DFT results

* NaFe2BiO6 (R3): PBEsol E_f -1.33 eV atom⁻¹
* Zr3Nb2MoN6 (P3m1): r²SCAN E_f -1.36 eV atom⁻¹
* NbZrS3Te (P3m1): RPA@r²SCAN (remark: doubtful: it includes the strain energy of another functional's geometry) E_f -1.30 eV atom⁻¹
* Hg8S5Te3 (P3m1): PBEsol E_f -0.14 eV atom⁻¹